[optB88-vdW on rev-vdW-DF2 geometries] clean Ag(111) single-crystal surface, ordered monolayer of the carboxylic acid C13H26O2 (R-COOH → RCOO* + ½ H2, R = dodecyl), coverage 3.97 molecules nm⁻², 2 per surface cell (remark: not checked against measurements): reaction energy per molecule (from the uncoated surface and the gas, negative if favourable) = -1.70 eV
[r2SCAN+rVV10 on rev-vdW-DF2 geometries] pristine anatase TiO2(101), ordered monolayer of the phosphonic acid C12H11O3P (R-PO(OH)2 → RPO3H* + H*, R = biphenyl-4-yl, H* on a surface anion), coverage 2.58 molecules nm⁻², 1 per surface cell (remark: not checked against measurements): reaction energy per molecule (from the uncoated surface and the gas, negative if favourable) = -2.99 eV
[optB88-vdW on rev-vdW-DF2 geometries] clean Mo(110) single-crystal surface, ordered monolayer of the thiol C12H23F3S (R-SH → RS* + ½ H2, R = 12,12,12-trifluorododecyl), coverage 3.58 molecules nm⁻², 1 per surface cell (remark: not checked against measurements): reaction energy per molecule (from the uncoated surface and the gas, negative if favourable) = -3.82 eV
[rev-vdW-DF2] clean Ru(0001) single-crystal surface, ordered monolayer of the thiol C12H10S (R-SH → RS* + ½ H2, R = biphenyl-4-yl), coverage 3.17 molecules nm⁻², 1 per surface cell (remark: not checked against measurements): reaction energy per molecule (from the uncoated surface and the gas, negative if favourable) = -2.81 eV, reaction energy per area (from the uncoated surface and the gas, negative if favourable) = -8.9 eV/nm², work function of the uncoated surface = 5.38 eV
[optB88-vdW on rev-vdW-DF2 geometries] bare Cu(100), ordered monolayer of the thiol C11H24OS (R-SH → RS* + ½ H2, R = 11-hydroxyundecyl), 3.94 molecules per nm², 1 per cell (remark: not checked against measurements; without the metal adatoms that real thiolates bind): reaction energy per molecule (from the uncoated surface and the gas, negative if favourable) = -2.74 eV
[r2SCAN+rVV10 on rev-vdW-DF2 geometries] clean W(110) single-crystal surface, ordered monolayer of the phosphonic acid C4H11O3P (R-PO(OH)2 → RPO3H* + ½ H2, R = butyl), coverage 4.72 molecules nm⁻², 1 per surface cell (remark: not checked against measurements): reaction energy per molecule (from the uncoated surface and the gas, negative if favourable) = -3.33 eV, work function of the uncoated surface = 5.02 eV
[optB88-vdW on rev-vdW-DF2 geometries] clean Cu2O(111) surface, ordered monolayer of the phosphonic acid C2H7O3P (R-PO(OH)2 → RPO3H* + H*, R = ethyl, H* on a surface anion), coverage 4.84 molecules nm⁻², 3 per surface cell (remark: not checked against measurements; a non-stoichiometric surface may be more stable; not every molecule is bonded to the surface; protons moved, so the layer isn't quite the equation's product; includes a rearrangement of the surface): reaction energy per molecule (from the uncoated surface and the gas, negative if favourable) = -2.28 eV
[rev-vdW-DF2] OH-terminated α-quartz SiO2(0001) with 9.7 geminal OH groups per nm², ordered monolayer of the aminosilane C12H29NSi (O-H* + R-SiMe2(NMe2) → O-SiMe2R* + HNMe2, R = octyl), coverage 1.95 molecules nm⁻², 2 per surface cell (remark: not checked against measurements): reaction energy per molecule (from the uncoated surface and the gas, negative if favourable) = -1.00 eV, reaction energy per area (from the uncoated surface and the gas, negative if favourable) = -1.9 eV/nm²
[BEEF-vdW on rev-vdW-DF2 geometries] unmodified ZrO2(-111) in the monoclinic phase, ordered monolayer of the amine C4H11N (R-NH2 → RNH2*, R = butyl), coverage 2.25 molecules nm⁻², 1 per surface cell (remark: not checked against measurements): reaction energy per molecule (from the uncoated surface and the gas, negative if favourable) = -1.18 eV
[rev-vdW-DF2] bare Au(111), ordered monolayer of the alkyne C10H18 (R-C≡CH → RCC* + ½ H2, R = octyl), 5.49 molecules per nm², 2 per cell (remark: not checked against measurements; without the herringbone reconstruction): reaction energy per molecule (from the uncoated surface and the gas, negative if favourable) = -0.41 eV, reaction energy per area (from the uncoated surface and the gas, negative if favourable) = -2.2 eV/nm², work function of the uncoated surface = 5.48 eV
[rev-vdW-DF2] clean TiN(100) surface, ordered monolayer of the alkyne C6H10 (R-C≡CH → RCC* + ½ H2, R = butyl), coverage 3.2 molecules nm⁻², 2 per surface cell (remark: not checked against measurements): reaction energy per molecule (from the uncoated surface and the gas, negative if favourable) = -0.67 eV, reaction energy per area (from the uncoated surface and the gas, negative if favourable) = -2.1 eV/nm², work function of the uncoated surface = 3.19 eV
[r2SCAN+rVV10 on rev-vdW-DF2 geometries] bare monoclinic WO3(001), ordered monolayer of the carboxylic acid C13H10O2 (R-COOH → RCOO* + H*, R = biphenyl-4-yl, H* on a surface anion), 1.84 molecules per nm², 1 per cell (remark: not checked against measurements; protons moved, so the layer isn't quite the equation's product): reaction energy per molecule (from the uncoated surface and the gas, negative if favourable) = -1.85 eV
[optB88-vdW on rev-vdW-DF2 geometries] unmodified HfO2(001) in the monoclinic phase, ordered monolayer of the thiol C2H6S (R-SH → RS* + H*, R = ethyl, H* on a surface anion), coverage 2.53 molecules nm⁻², 2 per surface cell (remark: not checked against measurements): reaction energy per molecule (from the uncoated surface and the gas, negative if favourable) = -1.83 eV
[rev-vdW-DF2] clean Co(0001) single-crystal surface, ordered monolayer of the thiol C4H10S (R-SH → RS* + ½ H2, R = butyl), coverage 4.76 molecules nm⁻², 1 per surface cell (remark: not checked against measurements): reaction energy per molecule (from the uncoated surface and the gas, negative if favourable) = -1.97 eV, reaction energy per area (from the uncoated surface and the gas, negative if favourable) = -9.4 eV/nm², work function of the uncoated surface = 5.22 eV
[r2SCAN+rVV10 on rev-vdW-DF2 geometries] bare wurtzite ZnO(10-10), ordered monolayer of the phosphonic acid C4H11O3P (R-PO(OH)2 → RPO3H* + H*, R = butyl, H* on a surface anion), coverage 3.98 molecules nm⁻², 2 per surface cell (remark: not checked against measurements; a proton has passed between the heads, so the equation gives their average form): reaction energy per molecule (from the uncoated surface and the gas, negative if favourable) = -3.41 eV
[rev-vdW-DF2] bare rutile SnO2(110), ordered monolayer of the thiol C12H26S (R-SH → RS* + H*, R = dodecyl, H* on a surface anion), coverage 2.33 molecules nm⁻², 1 per surface cell (remark: not checked against measurements; sensitive to the slab's thickness): reaction energy per molecule (from the uncoated surface and the gas, negative if favourable) = -2.87 eV, reaction energy per area (from the uncoated surface and the gas, negative if favourable) = -6.7 eV/nm²
[rev-vdW-DF2] Si(100)-(2×1), with one H on each dimer atom, ordered monolayer of the alkene C8H7F9 (Si-H* + R-CH=CH2 → Si-CH2CH2R*, R = 1H,1H,2H,2H-perfluorohexyl), 2.26 molecules per nm², 2 per cell (remark: not checked against measurements): reaction energy per molecule (from the uncoated surface and the gas, negative if favourable) = -1.88 eV, reaction energy per area (from the uncoated surface and the gas, negative if favourable) = -4.2 eV/nm²
[optB88-vdW on rev-vdW-DF2 geometries] bare Ta(110), ordered monolayer of the phosphonic acid C6H7O3P (R-PO(OH)2 → RPO3H* + ½ H2, R = phenyl), 4.35 molecules per nm², 2 per cell (remark: not checked against measurements): reaction energy per molecule (from the uncoated surface and the gas, negative if favourable) = -3.59 eV